Compound; Symmetry; Case; Method; Remark; Result
tetragonal Sc3CoPt2; P4/mmm, #123; under 8 GPa; PBEsol+DMFT; -; "largest local d moment surviving at long times in the paramagnet 0.409 μ_B; highest instantaneous on-site magnetic moment of the d electrons 1.481 μ_B; quasiparticle mass enhancement 1.388"
tetragonal MnCoAl2; P4/mmm, #123; -; WC; -; "electronic density of states near the Fermi level (within about 0.2 eV) 0.671 states/eV per atom; average Fermi velocity 2.991 10⁵ m/s; spin polarization around the Fermi energy -65.95 %; maximum local spin moment 1.566 μ_B; magnetocrystalline anisotropy energy (positive for an easy axis) -0.059 meV atom⁻¹; K_MCA (> 0 for an easy axis) -0.789 MJ/m³"
tetragonal BeCdSnGeP4; I-4, #82; same cell size and shape as BeCdSnSiP4; HSE06; -; theoretical energy band gap 1.48 eV
hexagonal NbCo2; P6_3/mmc, #194; -; PBEsol; -; "lattice constant a 4.712 Å; cell parameter along the c axis 7.651 Å; theoretical density 9.518 g cm⁻³; mean NN distance 2.475 Å; shortest center-to-vertex distance in the Nb coordination polyhedron 2.749 Å; first-shell Nb bond distance (max.) 2.896 Å"
trigonal MgLaNi2Ga2; P-3m1, #164; biaxially strained by +2.4% in the (0001) plane; HSE06; -; theoretical energy band gap 0.00 eV
trigonal Ga2AlN3; P3m1, #156; biaxially strained by +1% in the (0001) plane; HSE06; -; perpendicular strain ε⊥ along the (0001) normal -0.523 %
Rb2PdS2; Cmc21; -; vdW-DF3-opt1; -; electron effective mass 0.76 m_0
In2AlP3; Imm2; -; mBJ; -; reciprocal of the direction-averaged inverse hole effective mass 0.337 m_0
orthorhombic Lu2Cu2SrPbTe6; Amm2, #38; -; PBEsol; -; softest optical mode frequency at q = 0 (negative if unstable) 28.02 cm-1
monoclinic C2H5Cl; P2_1/c, #14; under 3 GPa; r2SCAN+D3(BJ); -; "first-shell H bond distance (max.) 1.088 Å; volume change -17.16 %"
triclinic C20H19NO4; P-1, #2; -3.6% (010) biaxial strain, out-of-plane dimension fixed; r2SCAN+D3(BJ); doubtful; electron effective mass 5.71 m_0
monoclinic Ti2Ta2W2C3; C2/m, #12; -; PBEsol; -; theoretical energy band gap 0.00 eV
tetragonal MnFe8Pt3Pd4; P4mm, #99; same cell size and shape as MnFe8Co3Pd4; HSE12s; doubtful: it relaxed to a cell whose proportions differ from the given one's by over 8%; magnetic moment per atom 2.21 μB/atom
InNiGaF6; P312; -; HISS; without LO-TO splitting; ω_max(Γ) 532 cm-1
Hf5CN4; R-3m; -; LDA; -; cell volume per atom 11.3 Å^3/atom
rhombohedral Ir4ZnGa3; R-3m, #166; -; PET-OMat-S (machine-learned potential); -; "C44 90.87 GPa; ν_VRH 0.318; polycrystalline longitudinal elastic wave velocity vl 4.649 km s⁻¹; polycrystalline shear wave velocity 2.402 km s⁻¹; Debye temperature from elastic wave velocities 331.0 K"